atomic I adsorbed on Ni/Si-terminated NiSi(111) precovered with 1.9 Me-amd per nm², 1.54 nm² cell, Me-amd: N,N'-dimethylacetamidinate by rev-vdW-DF2 (remark: the layer rearranges into a higher form than its reference, and a lower one may exist; the search may have missed a lower arrangement of the layer) => d_min(I–Si), adsorbate I to surface Si 2.57 Å